DFT results

[HSE06+D3(BJ)] P [R-3m]: N(E) within ~0.2 eV of EF = 0.083 states/eV per atom